DFT results

Ta10Nb2Ru3 (space group Cm) by r2SCAN -> volume 16.9 Å³/atom
AlGaSeTe₃Zn (space group #1) by vdW-DF2 -> volume 33.0 Å³/atom
BiCl₆CoTl (space group #149) by PBEsol -> volume 29.3 Å³/atom
Cu₂SnTe₃ (space group #8) by BEEF-vdW -> volume 30.5 Å³/atom
MnPtS₄ (space group #10) by r²SCAN+rVV10 -> volume 18.8 Å³/atom
Al₇Hg₂InSb₈Te₂ (space group #6) by PET-OMAD-S (machine-learned potential) -> volume 30.6 Å³/atom
CrFe₂RuTa₂ (space group #12) by SevenNet-l3i5 (machine-learned potential) -> volume 13.8 Å³/atom
Sr2Cu3S5 (space group Immm) by r2SCAN -> volume 20.3 Å³/atom